{"formula": "C12H18", "sg": "P-1", "xc": "r²SCAN and r²SCAN+rVV10", "highest polar LO phonon frequency [cm-1]": 3124}
{"formula": "tetragonal AlInAg2Te4", "sg": "#82", "xc": "r²SCAN and r²SCAN+rVV10", "highest polar LO phonon frequency [cm-1]": 315}